Computed values

IrPt (P4/mmm) was studied in optB86b-vdW (remark: doubtful), where its Fermi-surface average of v_F equals 4.110 10⁵ m/s. Within HSE06, trigonal barium silicide (at 4 GPa) is found to have a Fermi-surface average of v_F of 6.196 10⁵ m/s. Within LDA, tetragonal AlRe2 (I4/mmm) (remark: doubtful) is found to have a Fermi-surface average of v_F of 4.821 10⁵ m/s. orthorhombic AgCuLi (Imm2) was studied in LDA (remark: doubtful), where its Fermi-surface average of v_F equals 9.285 10⁵ m/s. Cu3Au-type Pt3Ti was studied in r2SCAN, where its Fermi-surface average of v_F equals 2.656 10⁵ m/s, its orientationally averaged unscreened plasma frequency equals 2.504 eV and its ρ_0λ averaged over transport directions equals 37.36 10⁻¹⁶ Ω m². Within AM05, TiPtGe (P-6m2) (remark: doubtful) is found to have a Fermi-surface average of v_F of 2.643 10⁵ m/s. cubic AsCu3 (Pm-3m) (at 3 GPa) was studied in HSE06 (remark: doubtful), where its Fermi-surface average of v_F equals 11.10 10⁵ m/s. Within HSE06, tetragonal AgAlSr2 (P4/mmm) is found to have a Fermi-surface average of v_F of 4.510 10⁵ m/s. Within r2SCAN, Ta3Ga (P4/mmm) (remark: doubtful) is found to have a Fermi-surface average of v_F of 4.261 10⁵ m/s. orthorhombic PtRh (Pmmn) was studied in WC (remark: doubtful), where its Fermi-surface average of v_F equals 3.241 10⁵ m/s. tetragonal RhTi2 (I4/mmm) (-2.4% biaxial strain in the (001) plane) was studied in PBEsol, where its Fermi-surface average of v_F equals 4.529 10⁵ m/s, its strain energy equals 16.37 meV atom⁻¹ and its mean in-plane stress (negative in compression) equals -7.302 GPa. Within r2SCAN, orthorhombic CaGe (Cmcm) (remark: doubtful) is found to have a Fermi-surface average of v_F of 3.963 10⁵ m/s. Within r²SCAN+D3(BJ), La2InSi (P4/mmm) (on the lattice of La2InGa) (remark: doubtful) is found to have a Fermi-surface average of v_F of 3.437 10⁵ m/s. Heusler Au2InZr was studied in HSE06 (remark: doubtful), where its Fermi-surface average of v_F equals 8.937 10⁵ m/s. tetragonal CaLa (P4/nmm) was studied in HSE06 (remark: doubtful), where its Fermi-surface average of v_F equals 2.209 10⁵ m/s. tetragonal AgPdZn2 (P4/mmm) was studied in MS-B86bl (remark: doubtful), where its Fermi-surface average of v_F equals 10.14 10⁵ m/s.